Simulation summary

1. LiAgF$_4$ (space group P2$_1$/c): r²SCAN+rVV10 net magnetic moment 0.00 μB/atom
2. Bi$_2$OClF$_3$ (space group C2/m): DFT-r2SCAN net magnetic moment 0.00 μB/atom